DFT results

compound & space group & case & method & result \\
\hline
LiLaPaN3 & Cmcm & - & r²SCAN & computed band gap 1.4 eV \\
SrCaNiF6 & P-31c & - & r2SCAN+U & magnetic moment per atom 0.2 μB/atom \\
Fe$_5$Ge & P-3m1 & - & r²SCAN & absorption cross section per particle volume (C$_{abs}$/V) for a small sphere immersed in water, 400 to 700 nm 16 μm²/μm³; absorption cross section per particle volume (C$_{abs}$/V) for a small sphere immersed in water, 700 to 1350 nm 4.9 μm²/μm³ \\
Ba$_2$CuO$_6$W & I4/mmm & - & r²SCAN & electron density-of-states effective mass 8.6 mₑ; effective DOS N$_c$ (T = 300 K) 6.4e+20 cm⁻³; gap to the next-higher conduction band in the same spin channel 1.56 eV; effective hole mass 1.9 mₑ; DOS effective mass m*$_{DOS}$ (holes) 7.9 mₑ; effective valence band density of states (300 K) 5.6e+20 cm⁻³ \\
F$_{11}$Kr$_3$Sb & P-1 & - & r2SCAN+rVV10 & per-atom electron population of the occupied F(2p) states 5.5; mean energy of the filled fluorine 2p states measured from the valence band edge -1.96 eV \\
P$_2$Sc$_6$SeTe$_3$ & C2/m & - & r²SCAN & Im ε$_{inter}$ at ħω = 3 eV 7.0; Im ε$_{inter}$ at ħω = 5 eV 9.0 \\
CsH$_3$Li$_2$S$_3$ & P2$_1$/m & - & r²SCAN & linear pressure coefficient of E$_g$ 0.4 meV/GPa; computed derivative of the band gap with respect to ln V -0.01 eV; computed hydrostatic deformation potential of the lowest direct gap (dE/d ln V) -0.07 eV; K 13.4 GPa \\
Hf3Ni12Sn & P4/mmm & 119Sn Mössbauer spectrum & r²SCAN & isomeric shift of Sn referred to CaSnO$_3$ or SnO$_2$ 1.38 mm/s; tin quadrupole splitting Δ -0.14 mm/s; EFG V$_{zz}$ (Sn) 1.66 ×10²¹ V/m²; EFG asymmetry (Sn) 0.00 \\
Sc4Al3Si & Pmm2 & - & r²SCAN & real part of the dielectric function at 633 nm 0.29; ε″(633 nm) 13 \\
C24H16N2 & Cm & - & r2SCAN + spin-orbit coupling & valence-band spin-splitting energy 0.00 meV; conduction-band spin splitting 0.00 meV \\
Ge$_4$Ni & I4/mmm & - & r²SCAN & per-atom electron population of the occupied Ni(3d) states 8.9; centroid of the occupied Ni 3d PDOS (E$_F$ = 0) -2.82 eV; per-atom electron population of the occupied Ge(4s) states 1.5; centroid of the occupied Ge 4s PDOS (E$_F$ = 0) -8.73 eV; per-atom electron population of the occupied Ge(4p) states 2.6; centroid of the occupied Ge 4p PDOS (E$_F$ = 0) -4.27 eV \\
Co$_2$Ir$_3$Rh$_3$ & Immm & 193Ir Mössbauer spectroscopy & r²SCAN & average isomer shift relative to Ir metal 0.55 mm/s \\